Crystal	Case	Method	Remark	Result
monoclinic zirconium oxide	oxygen-site vacancy next to interstitial hydrogen, O site (3 × Zr, 2.05–2.16 Å), q = +1	DFT-r2SCAN	the H fills the vacancy	Bader charge of O (one atom 2.9 Å from the defect's centre) -1.36 e; Bader charge of O (mean over 2 atoms 3.0 Å from the defect's centre) -1.36 e; Bader charge of O (one atom 3.3 Å from the defect's centre) -1.36 e; Bader charge of O (one atom 3.6 Å from the defect's centre) -1.35 e; Bader charge of Zr (one atom 3.6 Å from the defect's centre) 2.66 e; Bader charge of O (one atom 4.0 Å from the defect's centre) -1.34 e
InGaZnO4 with an amorphous structure	O atom (neighbours Ga at 1.90 Å (which has 3 O), Ga at 1.94 Å (4 O), Zn at 2.12 Å (3 O), In at 2.27 Å (6 O); 2.58 Å from the defect) at an O vacancy holding two H (charge 0; as two H on metals; the missing O was bonded to 2 Ga and 1 Zn; nearest metals Ga at 1.7 Å, Ga at 1.9 Å, Zn at 2.0 Å, Zn at 3.8 Å and In at 3.9 Å)	LAK on r²SCAN geometries	such values missed their lab check; a learned potential made the glass	quadrupole coupling C_Q of ¹⁷O 3.89 MHz; field-gradient asymmetry η 0.85
TiO2 in the rutile structure with Ti partially replaced by Mg and W (1 and 1, respectively, in 8 formula units)	lowest-energy configuration found, relaxed to zero stress, space group P1, ideal rutile axes with a ≤ b, single domain at 0 K and constant strain	DFT (LDA)	the same calculation in r2SCAN+rVV10 missed its lab check; seems to include a switch that may be irreversible; the cell is polar, so this may be a frozen ferroelectric's response; undoped rutile TiO2 comes out much too soft	permittivity between fields of ±1 MV/cm (along b) 165; polarization induced by 1 MV/cm (along b, in the stiffer sense) 11.54 μC/cm²; energy density stored at 1 MV/cm (along b, in the stiffer sense) 4.23 J/cm³; polarization induced by 1 MV/cm (along b, in the softer sense) 17.58 μC/cm²; energy density stored at 1 MV/cm (along b, in the softer sense) 4.24 J/cm³
single-layer SnTe with the SnS-type structure	-1% equibiaxial strain, relaxation seeded with a polar structure	DFT-PBEsol	not checked against measurements; it has no polar well	lattice constant along the armchair axis 4.428 Å; lattice constant along the zigzag axis 4.428 Å; thickness between its outer atomic planes 3.18 Å; polar displacement of the metals along the armchair axis 0.000 Å; 2D stress along the armchair axis (positive if tensile) -0.80 N/m; 2D stress along the zigzag axis (positive if tensile) -0.80 N/m